Calculated properties

short-circuited Mo(110)/Pca2_1-Hf$_{0.5}$Zr$_{0.5}$O$_2$(001)/Mo(110) heterostructure, 8 cation planes thick, ordered alloy, bcc Mo strained to fit the film, single domain, polarization counted from cubic fluorite, with Si in place of all the outermost cations at its top interface, polarized away from the top interface, at the interface that the polarization points away from
functional: r²SCAN+rVV10
remark: not checked against measurements; the film reconstructed here
number of contacts from film O to electrode Mo, normalized by interface area: 18.9 per nm²
length of the shortest contact between oxygen in the film and molybdenum in the electrode: 2.10 Å
mean contact distance d(O_film–Mo_electrode): 2.21 Å
number of contacts from film Si to electrode Mo, normalized by interface area: 7.6 per nm²
length of the shortest contact between silicon in the film and molybdenum in the electrode: 2.53 Å
mean contact distance d(Si_film–Mo_electrode): 2.92 Å